Simulation summary

According to HSE06 on r2SCAN+rVV10 geometries, a free-standing (101) film of 4 cation layers cut from polar orthorhombic (Pca21) ZrO2 (polar axis c, bare) (remark: not checked against measurements) has a parent-crystal ΔE vs. bulk monoclinic (P21/c) of 62.7 meV per cation and an E$_{vac}$(P+ face) − E$_{vac}$(P− face) of -1.05 eV.
At the one-shot HSE06 on r2SCAN+rVV10 orbitals and geometries level, a substrate-free HfO$_2$ film with a thickness of 6 cation layers, cut parallel to the (001) plane of the polar Pca21 crystal (c as the polar axis, negative surface decorated with H⁺ and positive surface with OH⁻, 1 of each per 1×2 cell of area 52 Å²) (remark: not checked against measurements) shows a parent-crystal ΔE vs. bulk monoclinic (P21/c) of 71.9 meV per cation.
According to one-shot HSE06 on r2SCAN+rVV10 orbitals and geometries, an isolated slab with 4 metal-atom layers built from bulk P42/nmc Hf$_{0.5}$Zr$_{0.5}$O$_2$ in the (112) orientation (orientation given in the axes of a 3.6 × 3.6 × 5.2 Å cell, Hf planes alternating with Zr planes, both faces clean) (remark: not checked against measurements) has a parent-crystal ΔE vs. bulk monoclinic (P21/c) of 125.9 meV per cation.